First-principles data

* 1T-VTe2: DFT (LDA) (remark: without LO-TO splitting) highest optical phonon frequency at Γ 304 cm^-1
* Ba2ScTaO6 in P4/mmm: SevenNet-0 (machine-learned potential) (remark: without LO-TO splitting) highest optical phonon frequency at Γ 709 cm^-1
* PbBrI in P3m1: r²SCAN+rVV10 (remark: without LO-TO splitting) highest optical phonon frequency at Γ 122 cm^-1
* 4H-Si: SevenNet-0 (machine-learned potential) (remark: without LO-TO splitting) highest optical phonon frequency at Γ 415 cm^-1; vs measured: Si (diamond, Fd-3m): highest zone-centre phonon = 519 cm⁻¹ (Raman spectroscopy)